Computed values

Task: estimate the DFT (r2SCAN) result for monoclinic Pd5Au5Al2 (C2/m).
Answer: resistivity times mean free path along worst axis 15.0 ×10⁻¹⁶ Ω m²

Q: What does DFT (r2SCAN) give for tetragonal ScW (P4/nmm)?
A: The resistivity times mean free path along worst axis is 33.5 ×10⁻¹⁶ Ω m².

Task: estimate the DFT (r2SCAN) result for tetragonal Mg2Rh5GaB2 (P4/mbm).
Answer: resistivity times mean free path along worst axis 26.4 ×10⁻¹⁶ Ω m²

Q: What does DFT (r2SCAN) give for KCm2F8 (C2/m)?
A: The resistivity times mean free path along worst axis is 196 ×10⁻¹⁶ Ω m² and the spin polarisation of current is 100 %.

Q: What does DFT (r2SCAN) give for orthorhombic Sr3Rh2 (Cmmm)?
A: The resistivity times mean free path along worst axis is 38.8 ×10⁻¹⁶ Ω m² and the spin polarisation of current is -1 %.

Q: What does DFT (r2SCAN) give for Ba2Pt4InSb3 (P-4m2)?
A: The resistivity times mean free path along worst axis is 31.8 ×10⁻¹⁶ Ω m².

Q: What does DFT (r2SCAN) give for tetragonal VNiRhZn (P4mm)?
A: The resistivity times mean free path along worst axis is 23.8 ×10⁻¹⁶ Ω m² and the spin polarisation of current is 51 %.

Q: What does DFT (r2SCAN) give for tetragonal NiCuAs (P4/nmm)?
A: The resistivity times mean free path along worst axis is 9.55 ×10⁻¹⁶ Ω m².